Computed values

Crystal	System	Method	¹⁴N principal hyperfine coupling constant (smallest in magnitude) [MHz]	Intermediate-magnitude principal value of the ¹⁴N hyperfine tensor [MHz]	¹⁴N hyperfine A-tensor eigenvalue with the largest absolute value [MHz]	Part of the ¹⁴N hyperfine constant a_iso due to core-electron spin polarization [MHz]
β-Si₃N₄	manganese incorporated on the silicon sublattice (MnSi), charge -2, spin 5/2, about Cs symmetry, nucleus: N with 3 Si at 1.73 to 1.76 Å, 3.05 Å from the atom with the most spin	HSE06	0.35	0.37	1.29	-0.12
sinoite (Si₂N₂O)	carbon–vacancy defect pair (CN–VO), charge 0, spin 1/2, about C1 symmetry, nucleus: N with 3 Si at 1.72 to 1.73 Å, 2.8 Å from the atom with the most spin	HSE06	5.94	5.98	11.6	-1.64